First-principles data

Formula & System & Method & Remark & Result \\
\hline
a-InGaZnO$_4$ obtained at a quenching rate of 3 K ps⁻¹ & O atom (bonded to 1 In, 1 Ga and 1 Zn; 3.07 Å from the defect) at interstitial H (charge +1; as a hydroxyl; nearest metals Zn at 2.5 Å, Zn at 2.6 Å, In at 2.7 Å, Zn at 2.9 Å and Zn at 3.0 Å) & LAK on r2SCAN geometries & such values missed their lab check; a learned potential made the glass & NQCC C_Q for ¹⁷O 4.85 MHz \\
amorphous phase of In-Ga-Zn-O with 1:1:2 cation stoichiometry & O atom (bonded to 1 Ga and 3 Zn; 3.73 Å from the defect) at an O vacancy (charge +2; the missing O was bonded to 2 In and 2 Zn; nearest metals In at 2.0 Å, Zn at 2.4 Å, In at 2.5 Å, Zn at 3.2 Å and Zn at 3.3 Å) & HSE06 on r2SCAN geometries & such values missed their lab check; a learned potential made the glass; includes a lasting rearrangement of the glass; the sign means little, as η is near 1 & NQCC C_Q for ¹⁷O -3.07 MHz \\
indium gallium oxide (amorphous, 1 In per 1 Ga) & O atom (bonded to 1 In and 2 Ga at 1.84 to 2.08 Å), melt-quench model no. 1, without defects & r2SCAN meta-GGA & such values missed their lab check; a learned potential made the glass & NQCC C_Q for ¹⁷O 5.56 MHz; electric field gradient asymmetry parameter 0.11 \\
indium zinc oxide (amorphous, 1 In per 3 Zn) & O atom (bonded to 4 Zn at 1.93 to 2.04 Å), melt-quench model no. 2, without defects & r2SCAN with semicore states & such values missed their lab check; a learned potential made the glass & NQCC C_Q for ¹⁷O -1.99 MHz \\
amorphous-phase Ga$_2$O$_3$ & O atom (bonded to 3 Ga at 1.85 to 1.94 Å) (the lower in coupling of 2 such), melt-quench model no. 1, without defects & r2SCAN with semicore states & such values missed their lab check; a learned potential made the glass; the sign means little, as η is near 1 & NQCC C_Q for ¹⁷O 4.20 MHz \\
amorphous phase of In-Ga-Zn-O with 1:3:2 cation stoichiometry & O atom (bonded to 1 In and 2 Ga; 2.95 Å from the defect) at interstitial H (charge +1; as a hydroxyl; nearest metals Zn at 2.4 Å, Zn at 2.5 Å, In at 2.6 Å, Zn at 2.7 Å and Zn at 3.0 Å) & LAK on r2SCAN geometries & such values missed their lab check; a learned potential made the glass & NQCC C_Q for ¹⁷O 4.92 MHz \\
amorphous phase of In-Ga-Zn-O with 4:1:1 cation stoichiometry & O atom (bonded to 3 In and 1 Zn; 3.44 Å from the defect) at interstitial H (charge -1; as a hydroxyl; nearest metals In at 2.5 Å, Zn at 2.6 Å, In at 2.7 Å, In at 2.7 Å and In at 3.0 Å) & r2SCAN meta-GGA & such values missed their lab check; a learned potential made the glass; it may ionize in a larger cell; metals trap two of the electrons, and in HSE06 such forms are almost never as stable as charge +1 & NQCC C_Q for ¹⁷O 2.65 MHz; electric field gradient asymmetry parameter 0.67 \\
indium gallium oxide (amorphous, 2 In per 1 Ga) & O atom (bonded to 2 In and 1 Ga; 3.17 Å from the defect) at an O vacancy holding one H (charge +1; as H on metal; the missing O was bonded to 2 In and 1 Ga; nearest metals Ga at 1.9 Å, In at 2.0 Å, In at 2.1 Å, Ga at 3.4 Å and In at 3.6 Å) & r2SCAN meta-GGA & such values missed their lab check; a learned potential made the glass & NQCC C_Q for ¹⁷O 4.02 MHz; electric field gradient asymmetry parameter 0.26 \\